First-principles data

vdW-DF2 predicts that Ag<sub>5</sub>InF<sub>8</sub> (I-4, No. 82) (remark: doubtful: the gap is so narrow that the bands may be inverted) has an orientationally averaged effective hole mass (harmonic average) of 3.425 m₀. HSE06 gives GeSiO4 (Cmmm) a calculated bandgap of 5.3 eV. r2SCAN+rVV10 predicts that Nb<sub>2</sub>FePtSn<sub>2</sub> (I-42d, No. 122) (+3% biaxial strain in the (100) plane) has a calculated bandgap of 0.7 eV. HISS gives YIn<sub>4</sub>P<sub>5</sub> (I-4m2, No. 119) a V/N of 26 Å³/atom. vdW-DF2 predicts that Ba<sub>2</sub>OsBiO<sub>6</sub> (R-3, No. 148) (at 6 GPa) (remark: not the ground state) has a magnetic moment of 0.3 μB/atom. r2SCAN gives ordered Al0.5In0.5GaNAs (Pm) (+1.5% biaxial strain in the (001) plane) a V/N of 18 Å³/atom. HISS gives CaYB<sub>2</sub>O<sub>6</sub> (R-3, No. 148) an elastic stiffness coefficient c<sub>44</sub> of 44.91 GPa, a VRH Poisson's ratio of 0.321, a v<sub>L</sub> (polycrystal) of 6.885 km s⁻¹, a polycrystalline transverse sound velocity of 3.537 km s⁻¹ and a Debye temperature (elastic) of 511.7 K. mBJ gives RbInS<sub>2</sub> (I-4m2, No. 119) an electron band mass of 0.36 m₀. PBEsol predicts that In<sub>2</sub>GaAl<sub>3</sub>As<sub>6</sub> (C222, No. 21) has a V/N of 24 Å³/atom. HSEsol predicts that CaZnGa (P63/mmc) (remark: without LO-TO splitting) has a maximum zone-center phonon frequency (no LO-TO splitting) of 206 cm^-1. HSE06 gives Sc<sub>2</sub>Ru<sub>4</sub>ZnGa (P4/mmm, No. 123) (remark: doubtful: it includes the strain energy of another functional's geometry) a formation energy of -0.4 eV/atom. r2SCAN gives In<sub>3</sub>Ga<sub>3</sub>As<sub>4</sub>Sb<sub>2</sub> (P3m1, No. 156) a V/N of 28 Å³/atom. LDA gives L21 ScPd<sub>2</sub>In a density of states within about 0.2 eV of the Fermi energy of 0.485 states/eV per atom and a mean magnitude of the group velocity on the Fermi surface of 6.406 10⁵ m/s. BEEF-vdW predicts that Ti<sub>3</sub>CoRh<sub>2</sub> (P4/mmm, No. 123) (remark: doubtful) has a magnetic moment of 0.2 μB/atom. HSE06+D3(BJ) predicts that Ti<sub>2</sub>TaS<sub>5</sub>Se (P3m1, No. 156) (at 3 GPa) has a V/N of 17 Å³/atom. PET-OMat-S (machine-learned potential) predicts that W<sub>2</sub>Co<sub>3</sub>Al (Cmmm, No. 65) has a V/N of 13 Å³/atom.